1. rhombohedral GeSb2Te4(0001) with a rhombohedral MoS2(0001) overlayer: r2SCAN+rVV10 work of separation 0.28 J/m², shortest distance across 3.55 Å, interface dipole 0.19 eV
2. rhombohedral KLaO2(0001) with a cubic HfO2(111) overlayer: r2SCAN+rVV10 work of separation 0.32 J/m², shortest distance across 2.89 Å, interface dipole 0.78 eV
3. tetragonal IrO2(110) with a tetragonal In(001) overlayer: r2SCAN+rVV10 work of separation 2.36 J/m², shortest distance across 2.19 Å, contact potential -2.16 eV
4. monoclinic As2Se3(010) with a tetragonal AlInAs2(100) [zincblende (110)] overlayer: r2SCAN+rVV10 work of separation 0.50 J/m², shortest distance across 2.47 Å, interface dipole 0.23 eV
5. P4/nmm SnO(001) on P63/mmc WS2(0001): r2SCAN+rVV10 work of separation 0.27 J/m², shortest distance across 3.69 Å, interface dipole -0.13 eV
6. hexagonal Zr(0001) with a tetragonal YSi2(001) overlayer: r2SCAN+rVV10 work of separation 3.65 J/m², shortest distance across 2.61 Å, contact potential 0.15 eV
7. tetragonal AgAlS2(103) with a tetragonal AgAlSe2(103) overlayer: r2SCAN+rVV10 work of separation 1.57 J/m², shortest distance across 2.26 Å, interface dipole -0.51 eV
8. orthorhombic Al2TiO5(010) with a monoclinic ZnV2O6(001) overlayer: r2SCAN+rVV10 work of separation 1.24 J/m², shortest distance across 1.88 Å, interface dipole 0.24 eV